formula  symmetry  method  remark  pressure dependence ∂ν_i/∂P of the highest-frequency vibration [cm-1/GPa]  mode Grüneisen parameter of the highest-frequency phonon  minimum mode Grüneisen parameter γ_min (ω ≥ 50 cm-1)  bulk modulus [GPa]  experimental value
RbCaFe4As4  P4/mmm  r2SCAN meta-GGA  In frozen waves, with the same functional and other k-points, the mode nearest to the one at 94 cm⁻¹ lies at 105, so that frequency is doubtful  4.5  0.76  0.58  46  -
YIrSi  Pnma  r2SCAN meta-GGA  -  3.3  1.40  1.34  151  -
magnesium metagermanate ilmenite  -  r2SCAN meta-GGA  -  4.4  1.15  0.74  186  bulk modulus = 195 GPa (ilmenite, powder, isothermal, diamond anvil cell XRD)
Mn₃Pt  P-4m2  r2SCAN meta-GGA  -  3.2  1.53  1.53  121  Mn3Pt (Pm-3m): bulk modulus = 111 GPa
zinc metagermanate ilmenite  -  r2SCAN meta-GGA  -  4.3  1.16  0.59  191  -
Cu₂HgSnSe₂S₂  Fmm2  r2SCAN meta-GGA  -  7.0  1.47  -0.5  65  -
Ag₂GeTeS₂  Imm2  r²SCAN+rVV10  -  7.0  0.99  -0.4  57  -
Ba₃Y₄O₉  R32  r2SCAN meta-GGA  -  8.0  1.32  0.19  110  -
Co₃(C₂O₄)(SeO₃)₂  C2/m  r²SCAN+U  -  4.2  0.17  -1.8  67  -
Sr₄Ru₃O₁₀  Cmce  r2SCAN meta-GGA  In frozen waves, with the same functional and other k-points, the mode nearest to the one at 446 cm⁻¹ lies at 422, so that frequency is doubtful  9.7  2.35  0.67  165  -
La2SiO4Te  Pbcm  r2SCAN meta-GGA  -  5.2  0.60  -0.1  108  -
LiReO₂F₄  P-42₁m  r²SCAN+rVV10  -  3.2  0.10  -0.01  33  -